Compound; Symmetry; System; Theory; Remark; Result; experimental value
In6As5Sb; P-4m2, no. 115; -; DFT-PBEsol; without LO-TO splitting; highest phonon wavenumber at q = 0 (without LO–TO splitting) 219 cm⁻¹; -
ilmenite-type NbLiO3; R-3, no. 148; -; WC; -; calculated band-gap energy 3.97 eV; NbLiO3 (R3c): optical gap 3.9 eV (single crystal, 298 K, approximate, absorption edge near 320 nm, undoped, unreduced)
B2NSb; R3m; -; r2SCAN+rVV10; -; V/N 12.2 A^3/atom; -
NiPd4; I4/mmm, no. 139; -; hybrid DFT (HSE06); -; calculated band-gap energy 0.00 eV; -
Ga2Al3As5; R3m; at 4 GPa; DFT (r2SCAN); -; calculated minimum direct band gap 1.886 eV; -
InS; Pnnm; +1% biaxial strain in the (001) plane, other dimensions held; vdW-DF2; -; "E_strain 1.008 meV atom⁻¹; mean biaxial stress (tension positive) 0.643 GPa"; -
In4SSe; C2/m; -; rVV10; -; "crystallographic density D_x 5.502 g cm⁻³; mean nearest-neighbour distance 2.920 angstrom; lattice constant a 13.27 angstrom; lattice parameter b 4.240 angstrom; c-axis lattice parameter 7.341 angstrom; interaxial angle β in the conventional cell 123.6 deg"; -
InAu3Zr4; P4/mmm, no. 123; -; SevenNet-0 (machine-learned potential); -; lowest zone-centre optic mode frequency (negative when imaginary) 26.73 cm⁻¹; -
wurtzite InN; P6_3mc, no. 186; [1-100]–[0001] shear strain: +3%; DFT (r2SCAN); -; lowest zone-centre optic mode frequency (negative when imaginary) 86.93 cm⁻¹; -
CdMgS2; Pc, no. 7; -; DFT-PBEsol; -; "average high-frequency dielectric constant 5.513; mean long-wavelength refractive index 2.348"; -
In3SeS; P2/m, no. 10; -; SevenNet-0 (machine-learned potential); without LO-TO splitting; highest phonon wavenumber at q = 0 (without LO–TO splitting) 208 cm⁻¹; -
Zn3Cd2MgS6; P3m1, no. 156; -; DFT-PBEsol; -; θ_D from the mean sound velocity 287.1 K; -